{"formula": "Ag₃In(PO₄)₂", "sg": "C2/m", "xc": "r2SCAN", "V/N [Å3/atom]": 12.6}
{"formula": "Fe(SeO₄)F", "sg": "C2/c", "xc": "r2SCAN+U", "density ρ [g/cc]": 4.01}
{"formula": "LaCrAsO", "sg": "P4/nmm", "xc": "r2SCAN", "density ρ [g/cc]": 6.19, "decomposition energy ΔE_d (compound minus competing phases) [meV/atom]": -24, "cohesive energy [eV/atom]": 5.31, "electronic DOS g(E_F) [per eV per atom]": 0.51}
{"formula": "L12 NbRu₃", "xc": "r2SCAN", "density ρ [g/cc]": 11.33, "cohesive energy [eV/atom]": 6.48, "electronic DOS g(E_F) [per eV per atom]": 1.03}
{"formula": "YOCl", "sg": "Pmmn", "xc": "HSE06", "calculated E_g (direct) [eV]": 6.51}
{"formula": "LaGe", "sg": "Cmcm", "xc": "r2SCAN", "density ρ [g/cc]": 6.52, "decomposition energy ΔE_d (compound minus competing phases) [meV/atom]": -12, "cohesive energy [eV/atom]": 4.85, "electronic DOS g(E_F) [per eV per atom]": 0.63}
{"formula": "Li₂NbSe₂Br", "sg": "P6₃/mmc", "xc": "HSE06+D3", "V/N [Å3/atom]": 17.1}
{"formula": "chalcopyrite ZnGeAs₂", "xc": "r2SCAN", "E_f [eV/atom]": -0.23, "experiment": "formation enthalpy = -73.2 kJ/mol"}
{"formula": "CuTiS₂ (copper titanium sulfide)", "sg": "Pnma", "case": "spin polarization neglected", "xc": "r2SCAN", "density ρ [g/cc]": 4.51, "cohesive energy [eV/atom]": 4.65, "electronic DOS g(E_F) [per eV per atom]": 0.734}
{"formula": "SbBO₃", "sg": "C2", "xc": "PBE", "magnetic moment per atom [μB per atom]": 0.00}
{"formula": "intermetallic YAuTl", "sg": "P6̄2m", "xc": "r2SCAN", "V/N [Å3/atom]": 23.4}
{"formula": "Hf₂Br₆Cl", "sg": "C2", "xc": "r2SCAN+rVV10", "V/N [Å3/atom]": 31.4}